Compound & Symmetry & Theory & Remark & Result \\
\hline
Sr2YAgS4 & P2/m, no. 10 & r2SCAN meta-GGA & - & calculated density 4.262 g cm⁻³; mean nearest-neighbor separation 2.832 Å; unit cell dimension a 7.058 Å; b-axis lattice constant 4.120 Å; unit cell dimension c 7.121 Å; angle β between the conventional lattice vectors a and c 109.7 deg \\
MgZnCd5O7 & Cm, no. 8 & AM05 & doubtful: it includes the strain energy of another functional's geometry & alloy formation enthalpy from the Imm2 parent compounds MgZn6O7 and MgCd6O7 4.948 meV atom⁻¹ \\